Computed values

Compound, Symmetry, Theory, Result
RbPu2F8, "C2/m, no. 12", r2SCAN+U, resistivity times mean free path along worst axis 344 ×10⁻¹⁶ Ω m²; spin polarisation of current 100 %
MgFeZn, "Imma, no. 74", DFT-r2SCAN, "electrons per atom (filled shells, Fe 3d) 6.9; band centre from the Fermi level (filled shells, Fe 3d) -2.47 eV; electrons per atom (filled shells, Zn 3d) 10; band centre from the Fermi level (filled shells, Zn 3d) -7.44 eV"
AgAu6Zn4, "I-42m, no. 121", DFT-r2SCAN, interband ε2 (3 eV) 4.8; interband ε2 (5 eV) 4.6
YSc3Zr2, "Cmcm, no. 63", DFT-r2SCAN, energy of formation 0.07 eV per atom
C10H8I2N2Zn, C2/c, r2SCAN+rVV10, hole mass (along b) 5.1 m_e; hole mass (at 16° from a) 15 m_e; hole mass (at 16° from the normal to the ab plane) 22 m_e
Pt2Au, "I4/mmm, no. 139", DFT-r2SCAN, states at the Fermi level 1.19 per eV per atom
YIrGa, "Pnma, no. 62", DFT-r2SCAN, energy of formation -0.93 eV per atom
CaScPd2, "P4/mmm, no. 123", DFT-r2SCAN, absorption of a small sphere in water (400 to 700 nm) 37 μm²/μm³; absorption of a small sphere in water (700 to 1350 nm) 4.8 μm²/μm³
MgCuSn, "P-62m, no. 189", DFT-r2SCAN, energy of formation -0.08 eV per atom
KCuHfF7, "Cmcm, no. 63", DFT-r2SCAN, energy of formation -3.25 eV per atom
Ta4Mo3, "R-3m, no. 166", DFT-r2SCAN, theoretical band gap 0.00 eV
Hf2Ta5Co6, "R-3m, no. 166", DFT-r2SCAN, volume 14.7 Å³ per atom
CaIr12B6, "R-3m, no. 166", DFT-r2SCAN, permittivity at 633 nm (ε1) 2.7; permittivity at 633 nm (ε2) 28
Y3Co2Sn4, C2/m, DFT-r2SCAN, bulk modulus 77 GPa
Ti5In, P-62m, DFT-r2SCAN, permittivity at 633 nm (ε1) -1.7; permittivity at 633 nm (ε2) 22
double perovskite Sr2NdTaO6, -, DFT-r2SCAN, "electrons per atom (filled shells, Nd 5d) 1.3; band centre from the valence band top (filled shells, Nd 5d) -2.17 eV; electrons per atom (filled shells, Ta 5d) 2.3; band centre from the valence band top (filled shells, Ta 5d) -3.04 eV; electrons per atom (filled shells, O 2p) 5.1; band centre from the valence band top (filled shells, O 2p) -1.52 eV"
CoCr2SeS3, "Imm2, no. 44", r2SCAN shifted to the HSE06 gap, refractive index at 589 nm (along a) 4.34; refractive index at 589 nm (along b) 4.21; refractive index at 589 nm (along c) 4.66
K3Ac2BiO6, "C2/m, no. 12", r2SCAN shifted to the HSE06 gap, refractive index at long wavelengths 1.98; electronic permittivity 3.92; refractive index at 589 nm 2.04; birefringence at long wavelengths 0.121; birefringence at 589 nm 0.135; Abbe number 23
K3Cu2NiF9, "C2, no. 5", r2SCAN+U, "electrons per atom (filled shells, F 2p) 5.8; band centre from the valence band top (filled shells, F 2p) -3.14 eV"
K2Ir(IO3)6, "R-3, no. 148", DFT-r2SCAN, volume 15.4 Å³ per atom
Cs2La2PaS6, "C2/m, no. 12", r2SCAN+rVV10, site moments (Pa) 0.90 μB
Sc4Ag2AuIn, "R-3m, no. 166", DFT-r2SCAN, states at Fermi level with spin-orbit coupling 0.68 per eV per atom
PtTeSe, "P3m1, no. 156", r2SCAN+rVV10, elastic constant (C11) 174 GPa; elastic constant (C12) 58.2 GPa; elastic constant (C13) 36.4 GPa; elastic constant (C33) 46.1 GPa; elastic constant (C44) 33.2 GPa; elastic constant (C14) -20.4 GPa
ZrRhSi3, "Cmmm, no. 65", DFT-r2SCAN, states at the Fermi level per eV per atom of its element (Zr 4d) 0.65; states at the Fermi level per eV per atom of its element (Rh 4d) 0.24; states at the Fermi level per eV per atom of its element (Si 3p) 0.14